crystal, symmetry, system, functional, remark, ²⁷Al C_Q [MHz], net spin within the atom's Voronoi cell [electrons]
wurtzite aluminum nitride, -, "H(i) center, charge 0, spin 1/2, about C3v symmetry, nucleus: Al with 4 N at 1.89 to 1.92 Å and 1 H at 1.97 Å, 1.97 Å from the atom with the most spin, mean of 3 alike", r2SCAN on HSE06 geometries, this charge is never the stable one, 2.53, 0.003
α-alumina, No. 167, "Ga(Al) center, charge -1, spin 1/2, about C3 symmetry, nucleus: Al with 6 O at 1.81 to 1.99 Å, 3.67 Å from the atom with the most spin, mean of 3 alike", DD-PBE0 on HSE06 geometries, this charge is never the stable one, -4.00, 0.002